Calculated properties

pristine Cu(110), ordered monolayer of the phosphonic acid C6H7O3P (R-PO(OH)2 → RPO3H* + ½ H2, R = phenyl)
functional: r2SCAN+rVV10 on rev-vdW-DF2 geometries
remark: not checked against measurements; a thicker slab binds a little more weakly; a small difference, which magnifies errors; at one density or more, a proton has passed between the heads, so the equation gives their average form
ΔE_rxn per additional molecule for a coverage change from 3.72 to 4.46 nm⁻² (exothermic if negative): -1.8 eV

pristine Al(111), ordered monolayer of the phosphonic acid C8H19O3P (R-PO(OH)2 → RPO3H* + ½ H2, R = octyl)
functional: rev-vdW-DF2
remark: not checked against measurements; a thicker slab binds a little more weakly; a small difference, which magnifies errors
ΔE_rxn per additional molecule for a coverage change from 3.63 to 4.15 nm⁻² (exothermic if negative): -2.8 eV
ΔE_rxn per additional molecule for a coverage change from 4.15 to 4.84 nm⁻² (exothermic if negative): -2.8 eV

bare CoSi2(111), ending in a Si-Co-Si trilayer, ordered monolayer of the carboxylic acid C5H10O2 (R-COOH → RCOO* + ½ H2, R = butyl)
functional: r2SCAN+rVV10 on rev-vdW-DF2 geometries
remark: not checked against measurements; a small difference, which magnifies errors; at one density or more, includes a rearrangement of the surface
ΔE_rxn per additional molecule for a coverage change from 4.10 to 5.47 nm⁻² (exothermic if negative): 0.1 eV

pristine Rh(111), ordered monolayer of the phosphonic acid C12H24F3O3P (R-PO(OH)2 → RPO3H* + ½ H2, R = 12,12,12-trifluorododecyl)
functional: BEEF-vdW on rev-vdW-DF2 geometries
remark: not checked against measurements; a small difference, which magnifies errors
ΔE_rxn per additional molecule for a coverage change from 3.22 to 4.02 nm⁻² (exothermic if negative): -1.2 eV
ΔE_rxn per additional molecule for a coverage change from 4.02 to 4.60 nm⁻² (exothermic if negative): -1.6 eV

bare Ta(110), ordered monolayer of the sulfonic acid C18H38O3S (R-SO3H → RSO3* + ½ H2, R = octadecyl)
functional: optB88-vdW on rev-vdW-DF2 geometries
remark: not checked against measurements; a small difference, which magnifies errors
ΔE_rxn per additional molecule for a coverage change from 3.72 to 4.35 nm⁻² (exothermic if negative): -4.2 eV
ΔE_rxn per additional molecule for a coverage change from 4.35 to 5.21 nm⁻² (exothermic if negative): -4.6 eV

clean rutile GeO2(110), ordered monolayer of the phosphonic acid C4H11O3P (R-PO(OH)2 → RPO3H* + H*, R = butyl, H* on a surface anion)
functional: r2SCAN+rVV10 on rev-vdW-DF2 geometries
remark: not checked against measurements; sensitive to the slab's thickness; a small difference, which magnifies errors; at one density or more, not every molecule is bonded to the surface; at one density or more, protons moved, so the layer isn't quite the equation's product; at one density or more, a proton has passed between the heads, so the equation gives their average form
ΔE_rxn per additional molecule for a coverage change from 3.74 to 4.20 nm⁻² (exothermic if negative): -1.5 eV

clean NiAl(110) surface, ordered monolayer of the phosphonic acid C6H7O3P (R-PO(OH)2 → RPO3* + H2, R = phenyl)
functional: r2SCAN+rVV10 on rev-vdW-DF2 geometries
remark: not checked against measurements; a small difference, which magnifies errors; at one density or more, the molecules pull a cation off the surface, and may etch it
ΔE_rxn per additional molecule for a coverage change from 3.46 to 4.33 nm⁻² (exothermic if negative): -0.1 eV

pristine Pt(111), ordered monolayer of the carboxylic acid C13H26O2 (R-COOH → RCOO* + ½ H2, R = dodecyl)
functional: r2SCAN+rVV10 on rev-vdW-DF2 geometries
remark: not checked against measurements; a small difference, which magnifies errors
ΔE_rxn per additional molecule for a coverage change from 3.75 to 4.28 nm⁻² (exothermic if negative): -1.4 eV
ΔE_rxn per additional molecule for a coverage change from 4.28 to 5.00 nm⁻² (exothermic if negative): -1.0 eV

pristine Mo(110), ordered monolayer of the carboxylic acid C8H8O2 (R-COOH → RCOO* + ½ H2, R = benzyl)
functional: optB88-vdW on rev-vdW-DF2 geometries
remark: not checked against measurements; a small difference, which magnifies errors; at one density or more, a carboxylate has bent over, and binds through its carbon too
ΔE_rxn per additional molecule for a coverage change from 3.58 to 4.09 nm⁻² (exothermic if negative): -2.9 eV
ΔE_rxn per additional molecule for a coverage change from 4.09 to 4.77 nm⁻² (exothermic if negative): -2.8 eV

β-Si3N4(0001) terminated with 6.0 OH nm⁻² and 6.0 NH nm⁻², ordered monolayer of the silanetriol C12H25F3O3Si (O-H* + R-Si(OH)3 → O-Si(OH)2R* + H2O, R = 12,12,12-trifluorododecyl)
functional: rev-vdW-DF2
remark: not checked against measurements; the silanes aren't cross-linked; the uncoated surface has a lower, rebuilt form; a small difference, which magnifies errors
ΔE_rxn per additional molecule for a coverage change from 2.00 to 4.00 nm⁻² (exothermic if negative): -0.7 eV